Compound  Case  Functional  Remark  Oxygen-17 quadrupolar coupling C_Q [MHz]  Quadrupolar asymmetry
low-density amorphous InGaZnO4 (4.75 g/cm³)  O atom (bonded to 1 In, 1 Ga and 1 Zn; 2.84 Å from the defect) at an O vacancy (charge +2; the missing O was bonded to 2 In and 1 Ga; nearest metals In at 1.9 Å, In at 2.5 Å, Ga at 2.7 Å, Ga at 3.4 Å and In at 3.8 Å)  r²SCAN  such values missed their lab check; a learned potential made the glass  6.41  0.50